* Mg4Zn3O7 (space group R-3m), -2% biaxial strain in the (0001) plane: MACE-MPA-0+D3(BJ) (machine-learned potential) total energy per atom referenced to zero strain 8.748 meV/atom, direction-averaged in-plane stress σip (positive for tension) -7.442 GPa
* Fe-Co-Pt-Ni compound Fe₃CoPt₂Ni₂ (space group Pmmm, #47), ε_[100] = -0.75%, uniaxial: MACE-MPA-0 (machine-learned potential) total energy per atom referenced to zero strain 0.354 meV/atom, uniaxial stress σ (positive in tension) -1.183 GPa